HSE06-D3(BJ)//r2SCAN+rVV10 with a CCSD(T) cluster correction gives the etch step (*N)2(*NH)SiH + HF(g) + H2O(g) → (*N)2SiHF···*NH2 + H2O(g) (HF adding across the Si-N back bond (to *NH), with H2O as the proton's relay) on β-Si₃N₄ (0001) slab, Si-H coverage 6.0 nm⁻² and NH coverage 6.0 nm⁻² (cell area 1.50 nm²) (remark: not checked against measurements) a co-adsorption energy of both molecules before reaction (negative if bound) of -0.86 eV, a reaction energy (from the separated reactants to the separated products) of 0.11 eV, a reaction energy (from the separated reactants to the adsorbed products, before desorption) of -0.18 eV and a desorption energy of the gaseous product of 0.30 eV.
r2SCAN ΔSCF gives a Tc substitutional on In (TcIn) in InP (charge 0, atom: P with 1 Tc at 2.30 Å and 3 In at 2.60 Å, 2.3 Å from the defect) (remark: such values missed their lab check, which had only other elements; one k-point can split like atoms by about 0.3 eV) a core-level P 2p binding-energy shift (relative to the perfect crystal) of 0.14 eV, an initial-state part of the P 2p shift (relative to the perfect crystal) of 0.17 eV and a final-state (screening) part of the P 2p shift (relative to the perfect crystal) of -0.03 eV.
HSE06 hybrid DFT gives Ag diffusing interstitially in rhombohedral LaAlO₃ (R-3c) (path: the lowest for long-range travel, charge +2) (remark: not checked against measurements) a migration barrier of 1.87 eV.
RPBE//rev-vdW-DF2 predicts that the reaction HCOOH* → HCO* + OH* on Ir(111) precovered with 2.9 CH2CHCH2 per nm² (1.03 nm² cell) (remark: the reactant is unbound in this method, so this means little) has an activation barrier from the adsorbed reactant of 0.79 eV.